DFT results

| compound | symmetry | case | theory | remark | result |
|---|---|---|---|---|---|
| monoclinic ZrO2 | P21/c | La on Zr's site next to a vacancy of O, charge 0, spin 1/2, on the O site with 3 Zr at a mean 2.09 Å, about C1 symmetry, nucleus: O with 4 Zr at 2.15 to 2.33 Å, 2.15 Å from the atom with the most spin | r2SCAN on HSE06 geometries | - | ¹⁷O CQ 0.53 MHz; ∫(ρ↑ − ρ↓) dV over the atom's Voronoi cell 0.076 electrons |
| m-HfO₂ | - | La-Lu pair (La_Hf–Lu_Hf), charge -1, spin 1/2, about C1 symmetry, nucleus: Hf with 7 O at 2.04 to 2.22 Å, 3.03 Å from the atom with the most spin | HSE06 hybrid DFT | this charge is never the stable one; the isotropic part lacks core polarization | Hf-177 isotropic HFCC -6.75 MHz; ¹⁷⁷Hf dipolar HFC A_dip (A∥ = A_iso + 2A_dip) -0.34 MHz |
| polar orthorhombic (Pca21) HfO₂ with Ba on 6.25% of the cation sites and compensating vacancies on 3.12% of the O sites | - | biaxially strained (+2%) (111) film, one Hf₃₀Ba₂O₆₂ special quasi-random supercell, monodomain state, direction 1 the long axis and direction 3 the polar axis, with P measured from fluorite | DFT-LDA | not checked against measurements | second-order elastic constant C44 80 GPa; second-order elastic constant C55 53 GPa; second-order elastic constant C66 73 GPa |
| amorphous In-Ga-Zn oxide (In:Ga:Zn = 4:1:1) | - | O atom (bonded to 2 In and 1 Ga; 2.98 Å from the defect) at an O vacancy holding two H (charge +2; as one H on metal and a hydroxyl; the missing O was bonded to 3 In and 1 Zn; nearest metals In at 2.1 Å, In at 2.3 Å, Zn at 2.3 Å, In at 2.6 Å and Ga at 3.3 Å) | LAK on r2SCAN geometries | such values missed their lab check; a learned potential made the glass | NQCC C_Q for ¹⁷O 5.51 MHz |
| amorphous Nb2O5 | - | reaction Nb-O + H2 → Nb-H + H-O of one molecule with one Nb-O bond, at one 2 Å bond picked as typical, with the attacked Nb bonded to 6 O, and the leaving O to 2 Nb at an angle of 163° to the bond | r2SCAN+rVV10 | this method missed its lab check on reaction energies; a learned potential made the glass; other bonds change too; the search is unsure in glasses with a metal; reducing the cations instead may be far more favourable; the attacked bond doesn't fully break | ΔG_rxn (25 °C, each gas at 1 bar) 1.70 eV; ΔG_rxn (400 °C, each gas at 1 bar) 2.20 eV; ΔG_rxn (900 °C, each gas at 1 bar) 2.86 eV |
| zinc-blende AlAs | F-43m | vacancy of Al, net spin 3 μB at charge 0 and 2 μB at charge -1 | r2SCAN meta-GGA | the spin is unsure | mass-weighted displacement ΔQ between charge states 0 and -1 3.20 amu^½ Å; largest atomic displacement between the 0 and -1 charge states 0.19 Å |
| wurtzite ZnO | - | Cu-Mg pair (Cu_Zn–Mg_Zn), charge +1, spin 1, about C1 symmetry, nucleus: Zn with 4 O at 1.95 to 2.04 Å, 3.31 Å from the atom with the most spin | PBEsol on HSE06 geometries | - | ⁶⁷Zn electric quadrupole coupling e²qQ/h 10.0 MHz; ∫(ρ↑ − ρ↓) dV over the atom's Voronoi cell 0.008 electrons |
| wurtzite Al₀.₆₇Sc₀.₃₃N(0001) film sandwiched between two Mo(110) electrodes under short-circuit boundary conditions | - | 8 cation planes thick, ordered alloy with zigzag chains of the rarer cation, bcc Mo strained to fit the film, single domain, with Ga in place of all the outermost cations at its top interface, polarized toward the top interface, planes counted from the interface that the polarization points away from | r2SCAN+rVV10 | not checked against measurements | local cation–anion polar displacement normal to the interface at cation plane 7 0.55 Å; local cation–anion polar displacement normal to the interface at cation plane 8 0.63 Å |